When tetragonal Th2O2S (I4/mmm, tetragonal) is calculated with DFT-r2SCAN, the magnetic moment is 0.1 μB/atom.
We ran DFT-r2SCAN on a (110) slab of tetragonal lithium rhodium hydride Li4RhH4 (I4/m, tetragonal) and found that its work function is 1.5 eV.
We ran r2SCAN+rVV10 on Be4As2O (R-3) and found that its magnetic moment is 0.0 μB/atom.
When orthorhombic RbHfAsS (Pmmn, orthorhombic) is calculated with DFT-r2SCAN, the density is 5.02 g/cm³, the cohesive energy is 4.56 eV/atom and the states at Fermi level is 0.005 per eV per atom.